## NdPdBi (F-43m)
HSE06 results
remark: 4f levels left out
calculated band gap: 0.34 eV

## BaGe2PdZn (I-4m2)
r2SCAN results
calculated band gap: 0.00 eV